DFT results

Q: What does r²SCAN+rVV10 give for Li$_2$ThSnSe$_4$ (P2/m)?
A: The electron mass (at 3° from [101]) is 0.54 m_e, the electron mass (along b) is 0.62 m_e and the electron mass (at 2° from [10−1]) is 5.0 m_e.

Task: estimate the r²SCAN result for Ca$_2$MgS$_3$ (Immm).
Answer: electron mass (along a) 0.39 m_e, electron mass (along c) 0.42 m_e and electron mass (along b) 0.60 m_e

Task: estimate the r²SCAN+rVV10 result for C$_{20}$H$_{22}$CuN$_4$O$_8$ (P$\bar{1}$).
Answer: electron mass (at 2° from a) 45 m_e

Q: What does r²SCAN give for OsGa$_2$ (Fddd)?
A: The electron mass (along c) is 1.1 m_e, the electron mass (along b) is 1.4 m_e and the electron mass (along a) is 1.5 m_e.

Task: estimate the r²SCAN+rVV10 result for Ga$_3$Cl$_7$ (Pna2$_1$).
Answer: electron mass (along c) 2.1 m_e, electron mass (along b) 3.0 m_e and electron mass (along a) 3.3 m_e

Task: estimate the r²SCAN result for Ca$_2$BiNbO$_6$ (Cmc2$_1$).
Answer: electron mass (along c) 0.54 m_e, electron mass (along a) 0.85 m_e and electron mass (along b) 10 m_e

Q: What does r²SCAN+rVV10 give for C$_{15}$H$_{13}$ClN$_2$O$_2$ (P$\bar{1}$)?
A: The electron mass (at 5° from [111]) is 2.6 m_e, the electron mass (at 10° from [1−11]) is 20 m_e and the electron mass (at 21° from a) is 48 m_e.

Q: What does r²SCAN+rVV10 give for HoI$_2$Cl (C2/m)?
A: The electron mass (at 13° from a) is 0.96 m_e, the electron mass (along b) is 1.4 m_e and the electron mass (at 13° from the normal to the ab plane) is 2.3 m_e.

Q: What does r²SCAN give for ScTaSi2O8 (I-4m2)?
A: The electron mass (in the ab plane) is 1.7 m_e and the electron mass (along c) is 5.5 m_e.

Q: What does r²SCAN give for ordered CsMg$_{0.5}$Zn$_{0.5}$F$_3$ (R$\bar{3}$m)?
A: The electron mass (in the ab plane) is 0.55 m_e and the electron mass (along c) is 0.60 m_e.

Q: What does r²SCAN+rVV10 give for Pb$_4$Bi$_2$S$_7$ (R$\bar{3}$m)?
A: The electron mass (in the ab plane) is 0.21 m_e.

Q: What does r²SCAN+rVV10 give for HSCl7 (P-1)?
A: The electron mass (at 3° from [1−10]) is 0.97 m_e, the electron mass (at 6° from [11−1]) is 1.1 m_e and the electron mass (at 13° from [111]) is 1.8 m_e.